We ran r2SCAN meta-GGA on a neutral H interstitial in SrAg2Zn (space group R3m) (32-atom cell) and found that its largest displacement of a host atom is 0.166 Å.
We ran GGA-PBEsol on P substituting for Zn in ZnTe (space group F-43m) (1 in 16) (remark: doubtful: the cell's symmetry or starting geometry may have kept it from a lower structure) and found that its substitution energy E_sub is 3.2 eV.
We ran PET-MAD-S 1.6 (machine-learned potential) on the Hf_Ta defect in rhombohedral Ta₂CoAl₃ (space group R-3m, #166) (1 out of 8) and found that its substitution energy E_sub is -0.1 eV.
We ran MVS on trigonal Ta₂CSeTe (space group P3m1, #156) and found that its near-Fermi-level density of states (DOS, window half-width ≈ 0.4 eV) is 0.206 states/eV per atom.
When the (11-20) surface of corundum-type In2O3 (space group R-3c) (5.5 Å film) is calculated with GGA-PBEsol, the E_vac − E_VBM is 6.5 eV. When In2O3 (Ia-3) is measured, the ionisation energy is 8.15 eV.
When the Ge_Sn defect in tetragonal Hf₄NiSn (space group P4/mcc, #124) (1 out of 4) is calculated with r2SCAN meta-GGA, the substitution energy E_sub is -1.0 eV.
We ran r2SCAN meta-GGA on the (11-20) facet of rhombohedral ScHfN₂ (space group R-3m, #166) (thickness t = 6.3 Å) and found that its surface energy per unit area is 3.1 J m-2.
When a neutral Mo vacancy (site 1 of 2) in La3MoO6 (space group R-3) (40-atom cell, from the pure elements) is calculated with AM05 (remark: not the ground state; doubtful: it includes the strain energy of another functional's geometry), the E_f is -0.7 eV.
We ran HSE06 hybrid DFT on the V_K× defect in monoclinic K₂CdN₁₂ (space group C2/m, #12) (supercell size: 45 atoms, reference: pure elements) (remark: doubtful: it includes the strain energy of another functional's geometry) and found that its E_f is 4.7 eV.
When Al substituting for Po in Cs2PoBr6 (space group Fm-3m) (1 in 4) is calculated with r2SCAN+rVV10 (remark: doubtful: the moment doesn't fit the electron count, so bands are partly filled on this k-mesh), the net spin magnetization integrated over the cell is 0.593 μB and the maximum local spin moment is 0.065 μB.
When monoclinic Ti₃VC₂N₂ (space group C2/m, #12) is calculated with GGA-PBEsol, the mean atomic volume is 9 A^3/atom.
When trigonal Na₂ThF₆ (space group P-31m, #162) is calculated with r2SCAN+D3(BJ)-ATM+SOC, the formation enthalpy is -3.8 eV/atom.
We ran SOGGA on the Liᵢ× defect in trigonal CsMnO₆At (space group P312, #149) (27 atoms/cell) and found that its net spin magnetization integrated over the cell is 7.999 μB and its maximum local spin moment is 2.423 μB.
When the V_Rb× defect (9-fold site) in orthorhombic Rb₂PdSSe (space group Cmc2₁, #36) (30 atoms/cell) is calculated with r2SCAN meta-GGA, the maximum local spin moment is 0.112 μB.
We ran vdW-DF3-opt1 on the (010) facet of orthorhombic Hf₂ZrRhAu₂Al₃ (space group Amm2, #38) (thickness t = 17.4 Å) and found that its near-Fermi-level density of states (DOS, window half-width ≈ 0.2 eV) is 0.578 states/eV per atom.
We ran GGA-PBEsol on the Br_Cl defect (3-fold site) in orthorhombic K₄W₂OCl₁₀ (space group Fmmm, #69) (1 out of 20) (remark: doubtful: it relaxed to a cell whose proportions differ from the given one's by over 8%) and found that its near-Fermi-level density of states (DOS, window half-width ≈ 0.4 eV) is 0.604 states/eV per atom.